crystal & symmetry & theory & electronic density of states at the Fermi level N(E$_{F}$) [per eV per atom] \\
\hline
Y3IrAl3Ge2 & P-62m & DFT-r2SCAN & 0.24 \\
intermetallic TiV$_{2}$Fe$_{3}$ & P4/mmm, no. 123 & DFT-r2SCAN & 0.71 \\
intermetallic La$_{3}$Ni$_{8}$Sn & R3m, no. 160 & DFT-r2SCAN & 0.71 \\
Li$_{3}$Sc$_{2}$HfS$_{6}$ (lithium scandium hafnium sulfide) & C2/m, no. 12 & DFT-r2SCAN & 0.29 \\
MgPd6As4 & P-6m2 & DFT-r2SCAN & 0.43 \\
Ca3Rh4Ga2 & C2/m & DFT-r2SCAN & 0.43 \\
intermetallic LaPt$_{2}$Au$_{4}$ & I4/mmm, no. 139 & DFT-r2SCAN & 0.38 \\
YTiAs (yttrium titanium arsenide) & I4/mmm, no. 139 & DFT-r2SCAN & 0.60 \\
Sr$_{2}$Ni$_{3}$AgSb$_{4}$ (strontium nickel silver antimonide) & P$\bar{4}$m2, no. 115 & DFT-r2SCAN & 0.45 \\
LaMg2PtGe & I4mm & DFT-r2SCAN & 0.35 \\
Zr$_{6}$O (zirconium oxide) & P$\bar{3}$1c, no. 163 & DFT-r2SCAN & 0.43 \\
intermetallic Pr$_{5}$Bi$_{3}$ & P6$_{3}$/mcm, no. 193 & r2SCAN+rVV10 & 0.83 \\
intermetallic Nb$_{5}$Cu & P4/mmm, no. 123 & DFT-r2SCAN & 1.01 \\
intermetallic CoIr$_{3}$ & R$\bar{3}$m, no. 166 & DFT-r2SCAN & 0.91 \\
CsK$_{4}$Cu$_{3}$F$_{12}$ (cesium potassium copper fluoride) & Im$\bar{3}$, no. 204 & DFT-r2SCAN & 0.75 \\
intermetallic MnCu$_{4}$In & P6$_{3}$mc, no. 186 & DFT-r2SCAN & 0.27 \\
Ba$_{3}$NSe & C2/c, no. 15 & r2SCAN+rVV10 & 0.041 \\
intermetallic La$_{4}$Rh$_{2}$Cu & Cm, no. 8 & DFT-r2SCAN & 0.74 \\
Sc$_{4}$Ta$_{2}$Ge$_{3}$C$_{3}$ & C2/c, no. 15 & DFT-r2SCAN & 0.32 \\
Mg3Pd2PtIn3 & P-62m & DFT-r2SCAN & 0.31 \\
NbIr6Zn5 & Cmmm & DFT-r2SCAN & 0.32 \\
Dy2FeC4 & Ibam & DFT-r2SCAN & 0.034 \\
Zr$_{3}$Ir$_{2}$CuZnGa$_{2}$ & Amm2, no. 38 & DFT-r2SCAN & 0.48 \\
BaPt$_{5}$Ge$_{2}$ (barium platinum germanide) & Immm, no. 71 & DFT-r2SCAN & 0.33 \\
intermetallic ScPd$_{14}$Au & P4/mmm, no. 123 & DFT-r2SCAN & 1.26 \\
intermetallic Ti$_{5}$Sn$_{4}$ & P6$_{3}$/mcm, no. 193 & DFT-r2SCAN & 0.47 \\
intermetallic ScZr$_{4}$Ti & C2/c, no. 15 & DFT-r2SCAN & 1.06 \\
YbZn$_{2}$P$_{2}$ (ytterbium zinc phosphide) & P$\bar{3}$m1, no. 164 & DFT-r2SCAN & 0.15 \\
Sr$_{2}$CoFeO$_{6}$ (strontium cobalt iron oxide) & Cmmm, no. 65 & r2SCAN+U & 0.15 \\
VFePt6 & P4/mmm & DFT-r2SCAN & 0.71 \\
Ta6Nb3Mo & P21/m & DFT-r2SCAN & 1.15 \\
Zr$_{2}$CoSi (zirconium cobalt silicide) & Amm2, no. 38 & DFT-r2SCAN & 0.68 \\